Simulation summary

Compound  Space group  System  Method  Remark  Result
Ru  P63/mmc  jump of one solute Zr atom into a neighboring Ru vacancy, 2.7 Å jump with fractional vector 1, 1, 0  RPBE + a wind-force scattering model  the same calculation in r2SCAN missed its lab check; its sign is often wrong in transition metals  wind effective charge–resistivity product K for current along the hop direction (negative if the atom is pushed with the electrons) 57 μΩ·cm
Al3Ni  Pnma  single Al self-diffusion hop by the vacancy mechanism, 2.72 Å hop between symmetry-equivalent 8d Al sites, vector (-0.34, 0.11, 0.27) in fractional coordinates  r2SCAN + a wind-force scattering model  this method missed its lab check; its sign is often wrong in transition metals  wind effective charge–resistivity product K for current along the hop direction (negative if the atom is pushed with the electrons) -116 μΩ·cm; electron-wind coefficient K = Z*_wind ρ for current along a (negative for a push along the electron flow) -132 μΩ·cm; product of resistivity and wind effective charge number, K, current along the c axis (negative if the atom is pushed with the electrons) -101 μΩ·cm
Al3Cu2  P-3m1  single Al self-diffusion hop by the vacancy mechanism, Al(1a) → Al(2d) jump, d = 2.94 Å, fractional displacement (0.33, 0.67, 0.35)  LAK + a wind-force scattering model  the same calculation in r2SCAN missed its lab check; the calculated sign isn't robust  wind effective charge–resistivity product K for current along the hop direction (negative if the atom is pushed with the electrons) -19 μΩ·cm
Mo5Si3  I4/mcm  single Mo self-diffusion hop by the vacancy mechanism, migration from Wyckoff position 16k to 4b, both Mo sites, jump length 3.02 Å, fractional vector (0.28, 0.08, 0.25)  r2SCAN + a wind-force scattering model  this method missed its lab check; the calculated sign isn't robust; its sign is often wrong in transition metals  wind effective charge–resistivity product K for current along the hop direction (negative if the atom is pushed with the electrons) 50 μΩ·cm; product of resistivity and wind effective charge number, K, current along the c axis (negative if the atom is pushed with the electrons) -10 μΩ·cm; electron-wind coefficient K, wind effective charge times resistivity, for current perpendicular to c (negative for a force along the electron flow) 62 μΩ·cm
Rh  Fm-3m  jump of one solute Zn atom into a neighboring Rh vacancy, 2.69 Å jump with fractional vector 0, 0.5, 0.5  r2SCAN + a wind-force scattering model  this method missed its lab check; its sign is often wrong in transition metals  wind effective charge–resistivity product K for current along the hop direction (negative if the atom is pushed with the electrons) 30 μΩ·cm
AlZr  Cmcm  single Al self-diffusion hop by the vacancy mechanism, jump vector (1, -0.14, 0.5) in fractional coordinates, jump length 4.28 Å  PBEsol + a wind-force scattering model  the same calculation in r2SCAN missed its lab check; not relaxed in its magnetic state; may depend on the cell's size; another atom leaves its site on the way; its sign is often wrong in transition metals  wind effective charge–resistivity product K for current along the hop direction (negative if the atom is pushed with the electrons) -136 μΩ·cm
Ta  Im-3m  impurity-diffusion jump of one titanium atom into a neighboring tantalum vacancy, jump vector (0.5, 0.5, 0.5) in fractional coordinates, jump length 2.86 Å  LAK + a wind-force scattering model  the same calculation in r2SCAN missed its lab check; its sign is often wrong in transition metals  wind effective charge–resistivity product K for current along the hop direction (negative if the atom is pushed with the electrons) 32 μΩ·cm
Al  Fm-3m  impurity-diffusion jump of one zinc atom into a neighboring aluminum vacancy, jump vector (0, 0.5, 0.5) in fractional coordinates, jump length 2.83 Å  LAK + a wind-force scattering model  the same calculation in r2SCAN missed its lab check  wind effective charge–resistivity product K for current along the hop direction (negative if the atom is pushed with the electrons) -61 μΩ·cm
Ag  Fm-3m  jump of one solute Ru atom into a neighboring Ag vacancy, 2.9 Å jump with fractional vector 0, 0.5, 0.5  RPBE + a wind-force scattering model  the same calculation in r2SCAN missed its lab check; the functionals differ widely; not relaxed in its magnetic state  wind effective charge–resistivity product K for current along the hop direction (negative if the atom is pushed with the electrons) -696 μΩ·cm
Nb  Im-3m  impurity-diffusion jump of one rhodium atom into a neighboring niobium vacancy, jump vector (0.5, 0.5, 0.5) in fractional coordinates, jump length 2.86 Å  LAK + a wind-force scattering model  the same calculation in r2SCAN missed its lab check; its sign is often wrong in transition metals  wind effective charge–resistivity product K for current along the hop direction (negative if the atom is pushed with the electrons) 94 μΩ·cm
Cu  Fm-3m  jump of one solute Al atom into a neighboring Cu vacancy, 2.53 Å jump with fractional vector 0, 0.5, 0.5  r2SCAN + a wind-force scattering model  this method missed its lab check  wind effective charge–resistivity product K for current along the hop direction (negative if the atom is pushed with the electrons) -116 μΩ·cm
SiY  Cmcm  single Si self-diffusion hop by the vacancy mechanism, jump vector (0, 0, -1) in fractional coordinates, jump length 3.84 Å  PBEsol + a wind-force scattering model  the same calculation in r2SCAN missed its lab check; not relaxed in its magnetic state; its sign is often wrong in transition metals  wind effective charge–resistivity product K for current along the hop direction (negative if the atom is pushed with the electrons) -104 μΩ·cm
AlPd  P213  single Pd self-diffusion hop by the vacancy mechanism, jump vector (0.2, -0.3, 0.5) in fractional coordinates, jump length 3 Å  PBEsol + a wind-force scattering model  the same calculation in r2SCAN missed its lab check; its sign is often wrong in transition metals  wind effective charge–resistivity product K for current along the hop direction (negative if the atom is pushed with the electrons) -267 μΩ·cm
AuAl  P21/m  jump of one host Al atom into a neighboring Al vacancy, 2.99 Å jump with fractional vector 0.16, -0.5, 0.36, from the 2e Al site whose nearest neighbor is Au at 2.61 Å to an equivalent one, cell with β = 92°  LAK + a wind-force scattering model  the same calculation in r2SCAN missed its lab check  wind effective charge–resistivity product K for current along the hop direction (negative if the atom is pushed with the electrons) -91 μΩ·cm
Ir  Fm-3m  impurity-diffusion jump of one tungsten atom into a neighboring iridium vacancy, jump vector (0, 0.5, 0.5) in fractional coordinates, jump length 2.72 Å  LAK + a wind-force scattering model  the same calculation in r2SCAN missed its lab check; its sign is often wrong in transition metals  wind effective charge–resistivity product K for current along the hop direction (negative if the atom is pushed with the electrons) 164 μΩ·cm
RhSi  Pnma  single Si self-diffusion hop by the vacancy mechanism, jump vector (-0.37, -0.5, 0.11) in fractional coordinates, jump length 2.66 Å  r2SCAN + a wind-force scattering model  this method missed its lab check; may be far off, as the crystal has few carriers; its sign is often wrong in transition metals  wind effective charge–resistivity product K for current along the hop direction (negative if the atom is pushed with the electrons) -237 μΩ·cm; electron-wind coefficient K = Z*_wind ρ for current along a (negative for a push along the electron flow) -457 μΩ·cm; effective wind charge number times resistivity, K, current along the b axis (negative if the atom is pushed with the electrons) 160 μΩ·cm